ωB97X-D3(BJ) gives the gas-phase insertion InF3 + SiCl2 → In(SiCl2F)F2 a r(In···F) in the product (cleaved bond) of 3.40 Å, a product Mayer bond order for the broken indium–fluorine bond of 0.00, a length of the newly formed In–Si bond in the product of 2.51 Å, a Mayer bond order (MBO) of the newly formed In–Si bond in the product of 0.90, a length of the newly formed Si–F bond in the product of 1.59 Å and a Mayer bond order (MBO) of the newly formed Si–F bond in the product of 1.18. ωB97X-D3(BJ) predicts that gaseous InF2 (name: indium difluoride) has a central atom–ligand distance d(In–F) of 1.958 Å and a θ(F–In–F) of 116 deg. ωB97X-D3(BJ) predicts that gaseous InF2⁺ (singlet, cation of: indium difluoride) has a central atom–ligand distance d(In–F) of 1.845 Å and a θ(F–In–F) of 180 deg. ωB97X-D3(BJ) gives the gas-phase insertion InF3 + SiH2 → In(SiH2F)F2 a r(In···F) in the product (cleaved bond) of 3.39 Å, a product Mayer bond order for the broken indium–fluorine bond of 0.00, a length of the newly formed In–Si bond in the product of 2.53 Å, a Mayer bond order (MBO) of the newly formed In–Si bond in the product of 0.93, a length of the newly formed Si–F bond in the product of 1.60 Å and a Mayer bond order (MBO) of the newly formed Si–F bond in the product of 1.09. ωB97X-D3(BJ) gives an intermediate species in the vapor-phase ligand exchange of InF3 with AlCl3 producing InClF2 and AlCl2F (singlet, both breaking and forming bonds present) an In-F bond length (bond that breaks during the reaction) of 2.14 Å, a bond order (Mayer) of the In–F bond broken on going from reactants to products of 0.30, an Al-Cl bond length (bond that breaks during the reaction) of 2.29 Å, a bond order (Mayer) of the Al–Cl bond broken on going from reactants to products of 0.70, an In–Cl distance (bond formed in the reaction) of 2.43 Å and an In–Cl Mayer BO (bond made in the reaction) of 0.56.